Calculated properties

When SiAsS (P-1) is calculated with derived from AMSET without the carriers' screening of phonons (r²SCAN's bands fitted to HSE06's, with spin-orbit coupling), and from the phonons' Boltzmann equation (r²SCAN+rVV10), the peak figure of merit with holes at 600 K for the lattice scaled from 300 K is 0.125.

We ran PBEsol, with HSE06's band energies on Cu2CdSiSe2S2 (C2) and found that its acoustic phonons' share of the electrons' resistance, to the nearest 5% is 0.00 %, its momentum relaxation time of electrons is 67 fs, its electron mobility from full matrix elements, along the best axis is 660 cm²/(V s), its size of the Seebeck coefficient with 10¹⁸ electrons per cm³, by that model is 250 μV/K, its electrons' density-of-states mass on HSE06's bands is 0.18 mₑ and its weighted electron mobility, the mobility times the density-of-states mass to the power 3/2 is 48 cm²/(V s).